According to DFT (r2SCAN), an O atom (bonded to 1 In and 2 Ga; 3.70 Å from the defect) at an O vacancy (charge +2; the missing O was bonded to 2 In and 1 Ga; nearest metals Ga at 2.1 Å, In at 2.3 Å, In at 3.2 Å, In at 3.2 Å and Zn at 4.0 Å) in amorphous InGaZnO4 of low density (4.75 g/cm³) (remark: not checked against measurements; a learned potential made the glass; includes a lasting rearrangement of the glass; without the cell's charged background, about 0.2 eV higher per unit of positive charge; with the core hole its sign may differ) has an initial-state O 1s binding-energy shift (relative to its element's mean in the defect-free film) of 0.17 eV and an initial-state O 1s binding-energy shift (relative to the same atom without the defect) of -0.48 eV.

At the HISS + transition-state theory with r2SCAN prefactors level, interstitial H in amorphous In-W oxide (In:W = 14:1) (156-atom sample no. 5) (remark: a learned potential made the glass; the activation energy is too high, to judge by measurements on In-Ga-Zn oxides) shows an activation energy of the defect's diffusivity (charge +1, 100 to 400 °C) of 1.46 eV and a log10 of the diffusivity's Arrhenius prefactor in cm²/s (charge +1, 100 to 400 °C) of -0.8.